Calculated properties

compound, space group, system, functional, remark, specific surface energy [J/m²]
tetragonal disilicon carbide(110) surface, No. 141, film 8.0 angstroms in thickness, non-SCC DFTB (tight binding), -, 1.79
tetragonal TaNb2Mo3(101) surface, No. 123, film 6.1 angstroms in thickness, r²SCAN+SOC, doubtful: it includes the strain energy of another functional's geometry, 3.19
LaYAsSb, R3m, "(11-20) surface, 8.6 Å film", DFT-PBEsol, -, 1.15
monoclinic BaAg2SiS2Te2(100) surface, No. 5, film 10.7 angstroms in thickness, PET-OMat-S (machine-learned potential), -, 0.13
tetragonal Ga2AsBi(110) surface, No. 122, film 6.4 angstroms in thickness, DFT-r2SCAN, -, 0.55
Ta4FeRh, P4/mcc, "(101) surface, 7.8 Å film", r²SCAN-L, doubtful: it includes the strain energy of another functional's geometry, 2.59
O'3-NaNiO2, C2/m, "(100) surface, 7.5 Å film", DFT (LDA), doubtful: it includes the strain energy of another functional's geometry, 1.29
Ti7Sn4, R-3m, "(10-11) surface, 4.8 Å film", DFT-HSE06, doubtful: it includes the strain energy of another functional's geometry, 1.60
PuIr2Si2, P4/nmm, "(100) surface, 4.1 Å film", optB86b-vdW+SOC, not the ground state; doubtful: it includes the strain energy of another functional's geometry, 1.95
tetragonal Ir2Rh(101) surface, No. 139, film 10.5 angstroms in thickness, DFT-PBEsol, -, 3.03
cubic PdAsS(001) surface, No. 198, film 8.9 angstroms in thickness, DFT-r2SCAN, -, 0.52
cubic HfNH(110) surface, No. 216, film 5.2 angstroms in thickness, PET-OMAD-S+D3(BJ) (machine-learned potential), -, 2.30
rhombohedral Ba2AgCu(11-20) surface, No. 160, film 4.6 angstroms in thickness, SG4, doubtful: it includes the strain energy of another functional's geometry, 0.54
monoclinic Na4GaI5(100) surface, No. 12, film 6.6 angstroms in thickness, MS1, doubtful: it includes the strain energy of another functional's geometry, 0.28
orthorhombic ordered In0.8Al0.2P0.4Sb0.6(010) surface, No. 44, film 8.8 angstroms in thickness, DFT-r2SCAN, -, 0.53
trigonal Zn6Se5Te(10-10) surface, No. 157, film 6.0 angstroms in thickness, Stillinger-Weber (force field), -, 0.92
tetragonal Cu8Sn(100) surface, No. 139, film 7.8 angstroms in thickness, r²SCAN+D3(BJ), -, 2.01
rhombohedral ordered Mg0.25Cd0.25Zn0.5Te(11-20) surface, No. 160, film 8.8 angstroms in thickness, DFT-HSE06, -, 0.25
CsPbTlCl6, P312, "(11-20) surface, 14.4 Å film", DFT-HSE06, -, 0.08
SrHN, Cmcm, "(001) surface, 8.1 Å film", DFT-HSE06, -, 0.32
tetragonal YCu4Zn2(101) surface, No. 139, film 11.6 angstroms in thickness, DFT-r2SCAN, -, 1.59
huanzalaite (magnesium tungstate), -, "(001) slab, film 4.9 angstroms in thickness", PET-OMat-S (machine-learned potential), -, 0.99
tetragonal Sc3Ir2Ni(101) surface, No. 123, film 9.0 angstroms in thickness, PET-OMat-S (machine-learned potential), -, 1.82
rhombohedral RuPt2Au(11-20) surface, No. 166, film 4.1 angstroms in thickness, DFT-r2SCAN, -, 2.02